{"compound": "zinc blende AlN with Ga on 8.33% of the cation sites and Gd on 8.33% of the cation sites", "system": "stress-free, one quasi-random Al40Ga4Gd4N48 cell", "method": "r²SCAN+rVV10", "effective coordination number of N": 3.8, "average bond length lav of N [Å]": 1.913}
{"compound": "GaN in the flat-layer P6_3/mmc-type hexagonal structure (planarity imposed), with Ca on 8.33% and Si on 8.33% of cation sites", "system": "epitaxially strained to the (0001) plane of the wurtzite phase at -2% biaxial strain, single Ga₄₀Ca₄Si₄N₄₈ SQS", "method": "r²SCAN+rVV10", "effective coordination number of N": 3.0, "average bond length lav of N [Å]": 1.843}
{"compound": "GaN in the flat-layer P6_3/mmc-type hexagonal structure (planarity imposed), with Ca on 16.7% and Si on 16.7% of cation sites", "system": "epitaxially strained to the (0001) plane of the wurtzite phase at -2% biaxial strain, single Ga₃₂Ca₈Si₈N₄₈ SQS", "method": "r²SCAN+rVV10", "effective coordination number of N": 2.9, "average bond length lav of N [Å]": 1.856}
{"compound": "AlN in the flat-layer P6_3/mmc-type hexagonal structure (planarity imposed), with Ga on 8.33% and La on 8.33% of cation sites", "system": "zero external stress, random alloy modelled by one Al₄₀Ga₄La₄N₄₈ SQS", "method": "r²SCAN+rVV10", "effective coordination number of N": 4.0, "average bond length lav of N [Å]": 1.952}